DFT results

We ran LAK on Au$_{8}$Pt$_{3}$ in C2/m and found that its N(E) within ~0.4 eV of E$_{F}$ is 0.297 states/eV per atom.